Calculated properties

Y2Pd2Sn (P4/mbm, No. 127) was studied in DFT (r2SCAN), where its calculated E_gap with SO coupling equals 0.00 eV.

Ta5Nb4Mo (P4/mmm, No. 123) was studied in DFT (r2SCAN), where its calculated E_gap with SO coupling equals 0.00 eV.

Ir5Zn (P4/mmm, No. 123) was studied in DFT (r2SCAN), where its calculated E_gap with SO coupling equals 0.00 eV.

Within DFT (r2SCAN), MgRh4Ir (C2/m, No. 12) is found to have a calculated E_gap with SO coupling of 0.00 eV.

Ba3AuSi2 (P21/c) was studied in DFT (r2SCAN), where its calculated E_gap with SO coupling equals 0.00 eV.

Within DFT (r2SCAN), Ta6O13 (C2/m) is found to have a calculated E_gap with SO coupling of 0.00 eV.

Within DFT (r2SCAN), Ta2VMo6 (C2/m) is found to have a calculated E_gap with SO coupling of 0.00 eV.

Ca3LaMn2Ir2O12 (P1, No. 1) was studied in r2SCAN+U, where its calculated E_gap with SO coupling equals 0.00 eV.